At the PET-OMat-S (machine-learned potential) level, the (10-11) surface of Fe3SnGe (R-3m) (12.7 Å film) shows a γ_surf of 1.1 J/m².
At the HSE06 level, a sulfur-for-selenium substitution (SSe) in tetragonal Ag2 Ba2 Ni1 O2 Se2 (I4/mmm, #139) (1 in 8) (remark: doubtful: the cells may be in different spin or electronic states, so their differences needn't come from the stated change) shows a total magnetic moment per cell of 6 μ_B.
At the PBEsol level, the (110) surface plane of cubic Mg1 Ni2 Zr1 (Fm-3m, #225) (8.7 Å film) shows a work function φ of 3.9 eV.
According to r²SCAN+rVV10, triclinic Co1 Ru3 Si4 Zr4 (P-1, #2) has a formation energy from the elements of -0.9 eV per atom.
According to SevenNet-0 (machine-learned potential), MnFe2Pt4Ni4 (Immm) has a Hill-averaged shear modulus GH of 42.89 GPa, a modulus of elasticity (Hill average) of 119.0 GPa, a maximum zone-centre phonon frequency ω_max of the modelled cell of 231.4 cm^-1, a Hill-averaged Poisson ratio of 0.388, a longitudinal sound velocity vl (polycrystalline) of 4.167 km/s and a transverse sound velocity vt of the polycrystalline aggregate of 1.785 km/s.
At the optB86b-vdW level, the (110) surface of Sc2RhZn (Fm-3m) (6.9 Å film) shows a work function φ of 3.8 eV.
According to PBEsol, the (110) surface plane of monoclinic As2 Pd8 Pt1 (C2/m, #12) (7.7 Å film) has a density of electronic states g(E) within roughly 0.2 eV on either side of the Fermi level of 0.655 states/eV per atom.
According to PBEsol, the (110) surface plane of tetragonal Al2 S1 Si1 (I-42d, #122) (3.9 Å film) has an electron affinity χ of 3.9 eV.
At the LDA level, a (100)-oriented film of Al2 Ir2 La1 (about 8 Å thick (on the ordered crystal's own axes), with In for the outermost Al) shows a density of electronic states g(E) within roughly 0.2 eV on either side of the Fermi level of 0.478 states/eV per atom.
According to PBEsol, a neutral Tl vacancy in TlZnCl3 (C2/m) (30-atom cell) has a mean outward displacement of first-shell atoms from the defect site of 0.176 angstrom and a largest displacement of a host atom of 0.469 angstrom.
At the PBEsol+D3(BJ) level, an aluminum-for-sulfur substitution (AlS) (3-fold site) in monoclinic As1 S2 Sb2 (C2/m, #12) (8.33% Al) shows a density of electronic states g(E) within roughly 0.4 eV on either side of the Fermi level of 0.198 states/eV per atom.
According to r2SCAN, tetragonal Bi1 N1 O1 Th2 (I-4m2, #119) has a lattice parameter along the a axis of 4.084 angstrom and a c-axis lattice parameter of 13.03 angstrom.